When monoclinic CaY2HfP4 (calcium yttrium hafnium phosphide) in P2/m, #10 is calculated with DFT-PBEsol, the volume is 20.9 Å³/atom.